Calculated properties

Mn2GeSe4 [I-42m], under uniaxial strain of -2.4% in the [001] direction by GGA-PBEsol (remark: doubtful) → hole mass (harmonic mean over directions) 2.224 m_e
Cd7MgSeTe7 [R3m] by r²SCAN → hole mass (harmonic mean over directions) 0.276 m_e
In3Ga4P6As [Cm], -2.25% (100) biaxial strain, out-of-plane dimension fixed by GGA-PBEsol → hole mass (harmonic mean over directions) 0.180 m_e, energy relative to the unstrained cell 13.75 meV/atom, mean in-plane stress, positive in tension -4.423 GPa
CaLi4P2 [R-3m] by r²SCAN → hole mass (harmonic mean over directions) 0.448 m_e, median energy of the optical transitions 4.585 eV
C8H6S2 [P21/c], +1.5% uniaxial strain along [001] by rVV10 → hole mass (harmonic mean over directions) 3.703 m_e, energy relative to the unstrained cell 0.081 meV/atom, uniaxial stress, positive in tension 0.111 GPa
C6H13ClN2 [Cmc21] by r2SCAN+D4 (remark: doubtful) → hole mass (harmonic mean over directions) 7.145 m_e
C6H4BrNO3 [P2_1/c], under 3 GPa by rVV10 (remark: doubtful) → hole mass (harmonic mean over directions) 0.992 m_e
ScHTeSe [Cmc2_1] by r2SCAN+D3(BJ) → hole mass (harmonic mean over directions) 0.341 m_e
Sb6TeO12 [R-3] by DFT-LDA (remark: doubtful) → hole mass (harmonic mean over directions) 1.964 m_e
delafossite AgGaO2 [R-3m] by WC (remark: doubtful) → hole mass (harmonic mean over directions) 0.687 m_e
ferroelectric LiTaO3 [R3c], +1.12% shear strain between [0001] and [11-20] by LAK (remark: doubtful) → hole mass (harmonic mean over directions) 2.403 m_e
Hg2Cd6S7Se [P3m1] by r²SCAN → hole mass (harmonic mean over directions) 0.363 m_e
Cu2MgSiSSe3 [Cm] by r²SCAN → hole mass (harmonic mean over directions) 0.517 m_e, median energy of the optical transitions 5.609 eV
BeMnTe2 [I-42d] by TASK → hole mass (harmonic mean over directions) 0.478 m_e, largest spin moment on one atom 4.422 μB
AgGaGeSe4 [I-4] by HSE (remark: doubtful) → hole mass (harmonic mean over directions) 1.120 m_e
C6Cl4O2 [P2_1/c], under 1.5 GPa by rVV10 → hole mass (harmonic mean over directions) 1.804 m_e
AgGaOS [P21/c] by r²SCAN → hole mass (harmonic mean over directions) 1.035 m_e, median energy of the optical transitions 6.209 eV
Cd4S3Se [Pm], strained +3% in shear between [100] and [001] by r²SCAN → hole mass (harmonic mean over directions) 0.389 m_e, energy relative to the unstrained cell 1.058 meV/atom, shear stress 0.424 GPa
LiLuO2 [I41/amd], +1.5% biaxial strain in the (110) plane, other dimensions held by GGA-PBEsol → hole mass (harmonic mean over directions) 1.001 m_e, energy relative to the unstrained cell 3.742 meV/atom, mean in-plane stress, positive in tension 3.803 GPa
RbKCl2F12 [R-3], biaxially strained by -1% in the (11-20) plane by r²SCAN (remark: doubtful) → hole mass (harmonic mean over directions) 5.584 m_e
In2Si2O7 [C2/m], -0.8% uniaxial strain along [001] by GGA-PBEsol (remark: doubtful) → hole mass (harmonic mean over directions) 1.973 m_e
C5H8NO3PS [P2_1/c], under 4.5 GPa by DFT-LDA → hole mass (harmonic mean over directions) 3.167 m_e
BaScCuSe3 [Cmcm], uniaxial strain ∥ [100]: +3%, transverse dimensions constant by GGA-PBEsol → hole mass (harmonic mean over directions) 0.397 m_e, energy relative to the unstrained cell 7.039 meV/atom, uniaxial stress, positive in tension 3.227 GPa
PbS [P63mc], -2% biaxial strain in the (0001) plane by GLLB-SC → hole mass (harmonic mean over directions) 0.457 m_e [observed: unstrained PbS (Fm-3m): hole mass = 0.1 m_e (approximate)]
GaAl7P2As6 [Pm], biaxially strained by +2% in the (100) plane by GGA-PBEsol → hole mass (harmonic mean over directions) 0.238 m_e, energy relative to the unstrained cell 7.095 meV/atom, mean in-plane stress, positive in tension 2.532 GPa
wurtzite BP, strained +6.75% in shear between [1-100] and [11-20] by GFN1-xTB (tight binding) → hole mass (harmonic mean over directions) 0.304 m_e, energy relative to the unstrained cell 24.20 meV/atom, shear stress 9.580 GPa
AuRhGeS4 [Imma] by r²SCAN → hole mass (harmonic mean over directions) 0.594 m_e, median energy of the optical transitions 3.254 eV
InAl4Sb2As3 [I-4m2] by GGA-PBEsol → hole mass (harmonic mean over directions) 0.155 m_e, shear modulus (Hill average) 32.09 GPa, Young's modulus (Hill average) 81.81 GPa, elastic constant C11 110.0 GPa, elastic constant C12 25.89 GPa
C5H5NO3S [P2_1/c], under 6 GPa by PBEsol+D3 (remark: doubtful) → hole mass (harmonic mean over directions) 6.364 m_e
Ga2BPAs2 [Imm2] by DFT-LDA → hole mass (harmonic mean over directions) 0.178 m_e
CsTaI6 [C2/m] by GGA-PBEsol → hole mass (harmonic mean over directions) 0.483 m_e
Ca5MgTe5S [Cm] by AM05 → hole mass (harmonic mean over directions) 0.388 m_e